PBEsol+DMFT run on orthorhombic Au2V in Immm, #71 finished: highest long-lived on-site d-electron moment in the paramagnetic (PM) phase = 2.238 Bohr magnetons, largest unscreened (instantaneous) d-shell local moment = 2.747 Bohr magnetons
DFT (r2SCAN) run on tetragonal WTaN in P4/nmm, #129 finished: density ρ = 16.80 g/cm^3, nearest-neighbor distance averaged over all atoms = 2.200 Å, unit-cell edge length a = 3.085 Å, cell parameter along the c axis = 7.872 Å, mean W NN distance = 2.195 Å
hybrid DFT (HSE06) run on CaTlSCl, sheet, two layers, parallel, Tl over Ca finished: theoretical band-gap energy = 1.52 eV
DFT (r2SCAN) run on monoclinic InNb2TiMg2 in Cm, #8, superlattice with 2/2 periodicity (remark: doubtful: it includes the strain energy of another functional's geometry) finished: formation energy = 0.09 eV per atom
SevenNet-0 (machine-learned potential) run on monoclinic Li2Eu2Te2HF in P21/m, #11, superlattice with 2/2 periodicity finished: formation energy = -1.67 eV per atom
hybrid DFT (HSE06) run on monoclinic magnesium tin nitride (MgSnN2) in Cm, #8 finished: unit-cell edge length a = 11.26 Å, b = 3.392 Å, cell parameter along the c axis = 5.912 Å, density ρ = 5.112 g/cm^3, nearest-neighbor distance averaged over all atoms = 2.044 Å, lattice parameter β (conventional cell) = 100.1 degrees
DFT-PBEsol run on YLuAg2Te4 in P-3m1, 1 + 1 superlattice (remark: doubtful: the gap is so narrow that the bands may be inverted) finished: harmonic mean of the directional hole effective masses = 0.179 m_e
hybrid DFT (HSE06) run on tetragonal GePbC in I41md, #109 (remark: doubtful: the cell's symmetry or starting geometry may have kept it from a lower structure) finished: electronic DOS in a window of about ±0.4 eV centered on the Fermi energy = 0.392 states/eV per atom
DFT-PBEsol run on monoclinic TaMgCaN3 in C2, #5 finished: mean atomic volume = 13.8 Å3/atom
PET-OMat-S (machine-learned potential) run on chalcopyrite ZnSiSb2 finished: mean atomic volume = 28.3 Å3/atom
N12 run on orthorhombic Ni2MnLu2 in Immm, #71 finished: magnetization M = 0.56 μB per atom
hybrid DFT (HSE06) run on rhombohedral Sc2AsS in R-3m, #166 finished: electronic DOS in a window of about ±0.4 eV centered on the Fermi energy = 0.307 states/eV per atom
SCAN run on Ti2Rh in I4/mmm finished: theoretical band-gap energy = 0.00 eV [experiment: Ti2Rh (phase not stated): band gap 0 eV (a metal, no gap)]
MACE-MPA-0 (machine-learned potential) run on orthorhombic GaCo2Sr in Pmmn, #59 finished: G_Hill = 20.86 GPa, modulus of elasticity (Hill average) = 54.67 GPa, highest phonon frequency at q = 0 for the cell used in the calculation = 276.6 cm^-1, Poisson's ratio (Voigt–Reuss–Hill average) = 0.310, longitudinal sound velocity vl (polycrystalline) = 3.674 km s⁻¹, vt (polycrystal) = 1.926 km s⁻¹
DFT (r2SCAN) run on orthorhombic GaAlZn2Y in Pma2, #28, superlattice with 2/2 periodicity finished: theoretical band-gap energy = 0.00 eV
DFT (r2SCAN) run on orthorhombic Sn3Ge3S2Se2Te2 in Pmn21, #31, superlattice with 2/2 periodicity finished: mean bond length at the Sn site for 6-fold coordination = 3.048 Å
hybrid DFT (HSE06) run on monoclinic ordered La2Se1.5S1.5 in Pm, #6, superlattice with 1/1 periodicity finished: optical absorption threshold at 10 per micron = 2.984 eV, optical reflectivity at a wavelength of 589 nm = 25.54 %, real part of the complex refractive index at 589 nm = 3.041, 589 nm extinction coefficient = 0.069, real part of the complex refractive index at 193 nm = 2.275, 193 nm extinction coefficient = 2.184
DFT-PBEsol run on tetragonal Ni3NbTa in P4mm, #99, superlattice with 1/1 periodicity finished: mean atomic volume = 13.3 Å3/atom
MS0 run on orthorhombic AuPdLi in Imma, #74, superlattice with 1/1 periodicity finished: electronic DOS in a window of about ±0.4 eV centered on the Fermi energy = 0.382 states/eV per atom
DFT (r2SCAN) run on cubic Co4FeNb in F-43m, #216 (remark: doubtful: it includes the strain energy of another functional's geometry) finished: formation energy = -0.04 eV per atom
DFT-PBEsol run on orthorhombic ordered Ta0.5Nb0.5N in Pmma, #51, superlattice with 1/1 periodicity finished: electronic DOS in a window of about ±0.4 eV centered on the Fermi energy = 0.196 states/eV per atom, G_Hill = 220.3 GPa, modulus of elasticity (Hill average) = 547.1 GPa, Poisson's ratio (Voigt–Reuss–Hill average) = 0.242, longitudinal sound velocity vl (polycrystalline) = 7.339 km s⁻¹, vt (polycrystal) = 4.283 km s⁻¹
hybrid DFT (HSE06) run on hexagonal ordered LiTa0.5Nb0.5O2 in P-6m2, #187, superlattice with 3/3 periodicity finished: mean atomic volume = 9.4 Å3/atom
optB86b-vdW run on La2NiPtGe4 in Amm2, 1 + 1 superlattice (remark: doubtful: it includes the strain energy of another functional's geometry) finished: formation energy = -0.88 eV per atom
DFT (r2SCAN) run on cubic ordered Fe3Si0.5Ge0.5 in Pm-3, #200, superlattice with 1/1 periodicity finished: formation energy = -0.14 eV per atom